Calculated properties

Crystal	Space group	Case	experimental value	Method	Result
cubic GaInF₆	#225	-	-	HSEsol	calculated direct gap E_g^dir 6.69 eV; calculated band gap with SOC 6.67 eV; volumetric mass density 4.10 g/cm^3; energy above the convex hull of competing phases 13 meV/atom
monoclinic MnV₂O₆ (manganese metavanadate)	#12	-	formation enthalpy -477.9 kcal/mol (powder, 298.15 K, from the elements, solution calorimetry)	r2SCAN+U	formation energy -2.33 eV/atom
tetragonal Ga₈PdSc₂	#123	-	-	DFT-r2SCAN	formation energy -0.50 eV/atom
trigonal Be₂Ni₂P(101̄1) surface	#164	spin polarisation off	-	DFT-r2SCAN	surface energy 0.83 J m-2